Computed values

HfZrH4S4 (C2/m) by RPA@r²SCAN (remark: doubtful: the cell and its end members may not have kept one structure) → mixing energy relative to HfH₂S₂ and ZrH₂S₂ in the C2/m structure -0.674 meV/atom